DFT results

Within r2SCAN, Ti3V3Sn2 (space group Pmm2) is found to have a maximum local spin magnetic moment μ<sub>spin</sub> within a sphere of 1.77 μB.
Within r2SCAN, CaMgInGa (space group F-43m, cubic) is found to have a L* (CIELAB colour) of 91, a CIE a* of -4, a b* of 24 and a CIE 1976 a,b chroma of 25.
CsRbHgCl<sub>4</sub> (space group P2<sub>1</sub>/m, monoclinic) was studied in r2SCAN, where its r2SCAN gap without SOC equals 3.25 eV.
Within r2SCAN+rVV10, CsIn2Br4 (space group C2) is found to have a computed E<sub>gap</sub> of 1.71 eV.
Sc<sub>4</sub>SbTe<sub>3</sub> (space group I4/mmm, tetragonal) was studied in r2SCAN+rVV10, where its mean interband ε″ (800–2500 nm) equals 5.7.
BaFe<sub>4</sub>B<sub>4</sub> (space group P4<sub>2</sub>/n, tetragonal) was studied in r2SCAN, where its DOS(E<sub>F</sub>) equals 0.24 per eV per atom.
Within r2SCAN, HgMn(SeCN)<sub>4</sub> (space group I-4, tetragonal) is found to have a Hg 5d orbital occupancy per atom of 10, a mercury 5d band centre (filled states only, valence band top at zero) of -5.96 eV, a Mn 3d orbital occupancy per atom of 5.2, a manganese 3d band centre (filled states only, valence band top at zero) of -1.78 eV, a C 2p orbital occupancy per atom of 2.2 and a carbon 2p band centre (filled states only, valence band top at zero) of -4.23 eV.
Within r2SCAN, MgFe<sub>3</sub>B<sub>4</sub> (space group Cmcm, orthorhombic) is found to have a net magnetization of 0.16 Bohr magnetons per atom.
V<sub>6</sub>MnRu<sub>5</sub> (space group Immm, orthorhombic) was studied in r2SCAN, where its bulk resistivity times mean free path along the axis where the product is largest equals 10.8 ×10⁻¹⁶ Ω m² and its transport spin polarisation equals 20 %.
Within HSE06, Si2O3Cl2 (space group R-3) is found to have a computed E<sub>gap</sub> of 7.32 eV.
Within r2SCAN+U, Sr<sub>16</sub>Ti<sub>8</sub>O<sub>31</sub> (space group P-1, triclinic) is found to have a DOS(E<sub>F</sub>) of 0.016 per eV per atom.
ScMn<sub>6</sub>Al<sub>6</sub> (space group Imm2, orthorhombic) was studied in r2SCAN, where its mean Sc Bader volume equals 11.9 Å3, its mean Mn Bader volume equals 16.7 Å3 and its mean Al Bader volume equals 14.0 Å3.